formula  symmetry  case  functional  result  measured
CrKCs2F7  P4/mbm  -  PBE+U  net magnetic moment μ 0.18 Bohr magnetons per atom  -
Mn3GaN  Pm-3m  +3.6% shear strain between [110] and [001]  LDA  DOS near EF (about ±0.2 eV) 0.741 states/eV per atom; spin polarization around the Fermi energy -24.95 %; maximum atom-resolved spin moment 1.023 μB  unstrained Mn3GaN (cubic, Pm-3m): ordered moment 2.34 μB (for Mn, 4.2 K)